DFT results

At the r2SCAN+rVV10 level, the band of the O-H stretch of hydrogen-bonded OH bonded to Si (mixed with the O-H stretch of hydrogen-bonded OH bonded to Ge; the lower in wavenumber of 2 such; one mode per cell) at the reacting site before the step Ge-O-H* + Hf(NMe2)4 → Ge-O-Hf(NMe2)3* + HNMe2 (earlier: GeCl4 binds at O-H and loses Cl as HCl, then H2O replaces the grafted group's Cl with OH, releasing HCl (three times)) on (101) surface of α-cristobalite SiO₂ with 4.9 Q³ silanols/nm² (cell area 1.6 nm²) (remark: such values missed their lab check in r2SCAN+rVV10; rough for a hydrogen-bonded group) shows a ν_anh (Morse estimate) of 3204 cm-1.
At the r2SCAN with HSE06 band edges level, Se on N's site in Si2CN4 (Aea2) (on the 8b site with 1 C neighbours at a mean 1.21 Å) (remark: this method missed its lab check on levels) shows a ZPL position for electron capture by a center of charge +1 of 3.27 eV, a Franck–Condon shift for electron capture at charge +1 of 1.54 eV, a mean phonon energy E_ph for capture of an electron by the +1 charge state of 95 meV, a lower bound on the electron–phonon coupling strength (Huang–Rhys S) for electron capture at defect charge +1 of 16.2, a classical ΔE_b for nonradiative electron capture at charge +1 of 0.48 eV and an emission bandwidth at room temperature for electron capture by a center of charge +1 of 0.92 eV.
According to PBEsol on rescaled r2SCAN geometries, a free-standing 0.94 nm diameter [100] nanowire of OsSi (Pm-3m) (16 atoms per repeat, as Os8Si8) (remark: this method missed its lab check on elements' work functions) has a work function of 4.72 eV.
According to PBEsol on HSE06 geometries, Hf on the La site paired with N on the O site (Hf_La–N_O) in hexagonal La₂O₃ (P-3m1) (charge +1, spin 1/2, on the O site with 6 La at a mean 2.73 Å, about C1 symmetry, nucleus: La with 6 O at 2.36 to 2.71 Å and 1 N at 2.75 Å, 2.75 Å from the atom with the most spin) (remark: this charge is never the stable one; the isotropic part lacks core polarization) has a ¹³⁹La isotropic hyperfine coupling constant of -10.4 MHz and an anisotropic HF constant b of ¹³⁹La (defined by A∥ = a + 2b) of 1.94 MHz.
According to DD-PBE0 on HSE06 geometries, Al on Zr's site next to a vacancy of O in monoclinic ZrO2 (P21/c) (charge 0, spin 1/2, on the O site with 3 Zr at a mean 2.09 Å, about C1 symmetry, nucleus: Zr with 6 O at 2.04 to 2.26 Å, with the most spin) (remark: not checked against measurements) has a quadrupolar coupling constant of ⁹¹Zr of -50.1 MHz.
According to r2SCAN on r2SCAN+rVV10 geometries, a freestanding Hf₀.₅Zr₀.₅O₂ membrane with (101) faces and 6 cation layers, derived from the tetragonal P42/nmc polymorph (indexed on a 3.6 × 3.6 × 5.2 Å cell, Hf and Zr in alternate planes, with 2 H2O taken up on each face, doped with 1 Ge for Hf per 45 Å² cell, dopants in the middle layers) (remark: not checked against measurements) has a reaction energy for Ge doping that consumes rutile GeO₂ and yields monoclinic HfO₂ of 0.235 eV per Ge.
According to harmonic transition-state theory on RPBE//rev-vdW-DF2, Cl loss from adsorbed AlCl₃ to give AlCl₂* and Cl* on the Al/Ni termination of NiAl(110) in the presence of preadsorbed Ni (22.4 atoms nm⁻²) (surface cell area 0.94 nm²) (remark: may be too fast, as any rise to the separated fragments isn't counted) has a log10 of the reaction probability per incident gas molecule at 300 °C of 0.0.
According to harmonic transition-state theory on optB88-vdW//rev-vdW-DF2, the reaction MoH2Cp2* → MoH2(cyclo[CCHCHCHCH])(Cp)* + H* on Si-terminated tetragonal MoSi2(112) precovered with 19.4 Mo per nm² (surface cell area 1.65 nm²) (remark: the same calculation in rev-vdW-DF2 missed its lab check on clean surfaces' barriers; may be too fast, as any rise to the separated fragments isn't counted) has a log10 of the reaction probability per incident gas molecule at 300 °C of 0.0.
At the r2SCAN with HSE06 band edges level, Pd on the Hf site (Pd_Hf) in o-HfO₂ (Pca2₁) (remark: a further charge may be stable) shows a highest stable defect charge state of 1 e.
According to r2SCAN, an In atom (bonded to 5 O; 3.99 Å from the defect) at an O vacancy holding one H (charge -1; as H on metal; the missing O was bonded to 1 Ga and 2 Zn; nearest metals Zn at 1.6 Å, Ga at 1.6 Å, Zn at 2.6 Å, Zn at 2.7 Å and Zn at 3.4 Å) in amorphous In-Ga-Zn-O (In:Ga:Zn = 2:1:1) (remark: not checked against measurements; a learned potential made the glass; it may ionize in a larger cell; metals trap two of the electrons, and in HSE06 such forms are almost never as stable as charge +1; without the cell's charged background, about 0.2 eV higher per unit of positive charge; with the core hole its sign may differ) has an initial-state In 1s binding energy relative to the average for indium in the defect-free film of -0.04 eV and a defect-induced initial-state shift in the In 1s binding energy of the same atom of -0.11 eV.
According to transition-state theory with Eckart tunneling on ωB97M-V//ωB97X-D3(BJ), the reaction of YCl₃ with Si₂Cl₆ to form Y(SiCl₃)Cl₂ and SiCl₄ in the gas phase (remark: not checked against measurements) has a log10 rate constant (cm3 molecule-1 s-1, 100 °C, high-P limit) of -23.4, a log10 rate constant (cm3 molecule-1 s-1, 200 °C, high-P limit) of -21.7, a log10 rate constant (cm3 molecule-1 s-1, 300 °C, high-P limit) of -20.5 and a log10 rate constant (cm3 molecule-1 s-1, 400 °C, high-P limit) of -19.7.
According to PBEsol + harmonic transition-state theory on rescaled r2SCAN geometries and vibrations, Cᵢ migration in TaN (P-62m) (in its stable configuration C displaces N and occupies its site, along [001], where diffusion is fastest) (remark: not checked against measurements; the lowest interstitial has a host atom off its site, which may take a high barrier to reach; in the undisturbed crystal it would dissolve less, bind to vacancies much more strongly and perhaps move faster; one saddle of the network is mostly a move of host atoms, with an assumed prefactor; a lower path may have been missed; most of the impurity would be trapped at vacancies, so a measured diffusivity would be lower; reaching this path from the most stable site may cost more) has a common logarithm of the diffusion constant in m² s⁻¹ at 100 °C of -68.6, a common logarithm of the diffusion constant in m² s⁻¹ at 400 °C of -41.3, a common logarithm of the diffusion constant in m² s⁻¹ at 800 °C of -28.6, an activation energy for diffusion from the Arrhenius slope at 400 °C of 4.53 eV and a log₁₀[D₀/(m² s⁻¹)] at 400 °C of -7.4.
According to HISS, a near-interface O vacancy with 2 N substituted for 2 O beside it, for amorphous HfO₂ on amorphous In₂O₃ (d_int = 6.5 Å (in a-In₂O₃, from interface #1)) (remark: one site in one model; shallow levels aren't counted; involves a charge at which two N have bonded as N2 or its anion; the defect moves or rebonds away from this site; includes a wider rearrangement of the stack) has a thermodynamically stable charge state with E_F at the valence band maximum of amorphous In₂O₃ of 6 e and a defect charge state with the Fermi level at the conduction band edge of amorphous In₂O₃ of 5 e.
At the HISS level, the H interstitial near the interfaces of a HfO₂/SiO₂/Si(110) gate stack (1.8 Å into the amorphous SiO2 from interface 1, the upper (110) face of Si against SiO2, bonded to 1 O at charge +1, bonded to 1 Hf + 1 Si at charge -1, Fermi level at the VBM of Si, against H2 molecules) (remark: one site in one model; not checked against measurements) shows a defect formation energy in charge state +1 of 0.00 eV.
According to PBEsol ΔSCF on r2SCAN+rVV10 geometries, an O atom (bonded to Ru) of intact adsorbed RuO4 on Pt(111) (clean surface) (θ = 0.94 nm⁻²) (remark: not checked against measurements; a charge-transfer final state, so the main line may lie higher) has an O 1s BE shift (after adding the work function of the surface without adsorbates, reference: O attached to Ru in RuO₄ vapor) of -4.19 eV.
According to DD-r2SCAN, antisite Si on the Hf sublattice (Si_Hf) in hafnon (HfSiO₄) (total magnetic moment 0 μB for q = 0 and 1 μB for q = -1) (remark: such barriers missed their lab check, and real ones can be far lower) has a Marcus barrier for conduction-band electron capture by the 0 charge state of 0.02 eV.
According to r2SCAN, a Si vacancy paired with a F interstitial defect (V_Si–Fᵢ) in 4H-SiC (at the k site of Si, total magnetic moment 2 μ_B for q = -1 and 1 μ_B for q = -2) (remark: the spin is unsure; the carrier changes its orbital on the way; such barriers missed their lab check, and real ones can be far lower) has a Marcus barrier for conduction-band electron capture by the -1 charge state of 0.01 eV.
At the RPBE on rescaled rev-vdW-DF2 geometries level, inward migration of N at the Si-terminated t-WSi₂(112) surface (4.8 N/nm² adlayer (4/cell), weakest-bound atom, subsurface ≤ 2.15 Å deep → 2.15–4.3 Å deep, most stable site of each range, rest on the surface) (remark: not checked against measurements; not the effective barrier, as the route passes a lower minimum that would trap the atom) shows an energy of the saddle point relative to the starting site, without zero-point energy of 1.88 eV.
According to r2SCAN-D4/SMD//B3LYP-D4, the oxidation of the Si–H bond in the SiGeSn cluster model Si(SiH₃)(SnH₃)(OH)–H by H₂O₂ in aqueous solution (oxidation in a single elementary step, 1 molar etchant, 3 more waters included explicitly) (remark: this method missed its lab check) has a relative free energy of the TS (Si-H and O-O cleavage with Si-O and H-O formation, separated reactants = 0, 25 °C) of 96.0 kJ mol⁻¹.
According to optB86b-vdW on r2SCAN geometries, Ir diffusion via vacancies in NbC (Fm-3m) (occupying the Nb lattice site, associated with a missing Nb atom) (remark: the same calculation in r2SCAN missed its lab check) has an E_a for diffusion at constant c_v of 3.94 eV.
According to HSE06, S on N's site next to a vacancy of Al in wurtzite AlN (P63mc) (charge -1, spin 1/2, about C1 symmetry, nucleus: N with 4 Al at 1.88 to 1.90 Å, 2.89 Å from the atom with the most spin, the higher in isotropic coupling's size of 2 such) has a l = 1 component of the spin population in the atom's PAW sphere of 0.028 electrons.
According to r2SCAN+rVV10, one triplet O2 molecule in borosilicate glass (Si₃₀B₈O₇₂ model, Si:B = 15:4) (lowest-energy interstitial site of one cell, centre 3.15 Å from the nearest pristine host atom, shortest nonbonded contact O···O 3.18 Å, static configuration) (remark: the glass is a bond-switching model; the search can miss sites where the gas takes an electron or reacts) has a net molecular charge (Bader) of -0.01 e, a guest-to-free-molecule spin moment ratio of 1, an intramolecular bond length of 1.224 Å, a maximum displacement d_max of any glass atom of 0.03 Å and a distortion energy of the glass matrix of 0.00 eV.
According to r2SCAN, an O atom (bonded to 2 Ga and 1 Zn; 2.84 Å from the defect) at interstitial H (charge -1; as a hydroxyl; nearest metals Zn at 2.5 Å, Zn at 2.6 Å, Ga at 2.7 Å, Zn at 2.7 Å and Ga at 2.7 Å) in amorphous Ga-Zn oxide (Ga:Zn = 1:2) (remark: not checked against measurements; a learned potential made the glass; metals trap two of the electrons, and in HSE06 such forms are almost never as stable as charge +1; includes a lasting rearrangement of the glass; without the cell's charged background, about 0.2 eV higher per unit of positive charge; with the core hole its sign may differ) has an initial-state O 1s binding energy relative to the average for oxygen in the defect-free film of 0.33 eV and a defect-induced initial-state shift in the O 1s binding energy of the same atom of 0.47 eV.
At the PBEsol at r2SCAN's lattice level, Be on the Ga site paired with O on the As site (Be_Ga–O_As) in zincblende GaAs (F-43m) (charge 0, C3v symmetry, local vibrational mode: the highest of 3, 2-fold degenerate) shows an ω_harm (64-site cell, 1 k-point) of 567 cm-1.
According to transition-state theory on HSE06-D3(BJ)//r2SCAN+rVV10, the reaction SiH3* → SiH2* + H* (decomposition of an adsorbed fragment; the group's H moves to a surface C atom that is two bonds from its site) at two neighbouring top atoms (C-SiH3 and bare C) on otherwise hydrogen-covered diamond (111) surface (0.88 nm² supercell) (remark: r2SCAN+rVV10 missed its lab check on barriers) has a log₁₀(k/s⁻¹) for barrier crossing at 700 °C of 10.4, a log₁₀(k/s⁻¹) for barrier crossing at 900 °C of 10.8 and a log₁₀(k/s⁻¹) for barrier crossing at 1100 °C of 11.1.
According to transition-state theory on ωB97M(2)//PBE0-D3(BJ), the gas-phase reaction Co(Me-amd)3 + H2O → Co(OH)(Me-amd)2 + HMe-amd (Me-amd: N,N'-dimethylacetamidinato) (remark: not checked against measurements; the saddle lies below the separated products; far from the other functionals; the products need a change of spin; the barrier from the reactants' complex may be much higher) has a log10 of the effective first-order rate constant in s⁻¹ for 100 Pa of coreactant at 200 °C of -3.0, a log10 of the effective first-order rate constant in s⁻¹ for 100 Pa of coreactant at 300 °C of -1.9 and a log10 of the effective first-order rate constant in s⁻¹ for 100 Pa of coreactant at 400 °C of -1.1.
According to r2SCAN on HSE06 geometries, Al on Si's site next to B on Si's site in Si2N2O (Cmc21) (charge -1, spin 1/2, about C1 symmetry, nucleus: B with 1 O at 1.46 Å and 3 N at 1.57 to 1.62 Å, part of the defect, 1.62 Å from the atom with the most spin) (remark: in a test radical the isotropic part was over 25% off the all-electron value) has an isotropic hyperfine parameter a for ¹¹B of -17.0 MHz and a b(¹¹B) (A∥ = a + 2b) of 1.89 MHz.
At the r2SCAN level, NiSi₂ (Fm-3m) (fluorite phase, (001)[100] shear deformation with the remaining strain components free to relax) shows an interatomic distance of the Si-Si neighbours stretched most by the load at 31.5% strain in shear of 3.174 Å.
At the LAK on r2SCAN geometries level, an In atom (bonded to 5 O at 2.06 to 2.19 Å) in amorphous In-Ga-Zn-O (In:Ga:Zn = 10:1:1) (undefected host, quenched structure no. 7) (remark: such values missed their lab check, which had only other elements; a learned potential made the glass) shows a ¹¹⁵In quadrupolar coupling constant C_Q of 175 MHz.
At the r2SCAN+rVV10 level, the etch step *NH + HF(g) → F (on 1 Mo) + *NH-H (HF splitting its H-F bond; once the site has reacted with 1 HF) on clean (001) facet of β-Mo₂N (1.44 nm² surface cell) (remark: not checked against measurements; r2SCAN+rVV10's magnetism here may be an artefact; the surface is metastable, as it has a lower form) shows an energy of adsorption before the reaction step (negative if bound) of -0.97 eV and an energy of the product relative to the separated reactants of -1.67 eV.
According to r2SCAN+rVV10, the removal of one surface atom as GeBr4(g) on Ge(110), with one H on each top Ge atom, after replacing 8.8 H per nm² by Br (1.36 nm² cell) (remark: not checked against measurements; a rebuilt layer, which a real surface needn't reach; an upper bound) has a lowest removal energy found among the sites, with any ligands supplied by the surface of 3.63 eV.
According to r2SCAN, a Ga atom (bonded to 4 O; 2.52 Å from the defect) at an O vacancy (charge +2; the missing O was bonded to 3 Ga; nearest metals Ga at 1.8 Å, Ga at 2.2 Å, Ga at 2.5 Å, Zn at 2.9 Å and Zn at 3.8 Å) in amorphous Ga-Zn-O with Ga:Zn = 1:1 (remark: not checked against measurements; a learned potential made the glass; includes a lasting rearrangement of the glass; without the cell's charged background, about 0.2 eV higher per unit of positive charge; with the core hole its sign may differ) has an initial-state Ga 1s binding energy relative to the average for gallium in the defect-free film of -0.05 eV and a defect-induced initial-state shift in the Ga 1s binding energy of the same atom of 0.05 eV.